Simulation summary

Compound & Space group & Case & Functional & Remark & Result \\
\hline
Rb5AgAs2 & R-3m & - & r2SCAN+rVV10+SOC & - & average electron effective mass 0.21 m₀ \\
BaPd3Ga4 & P4/mmm & substitutional zinc impurity at the gallium site, 1 in 16 & r2SCAN+SOC & doubtful: it includes the strain energy of another functional's geometry & substitution energy E_sub 0.34 eV \\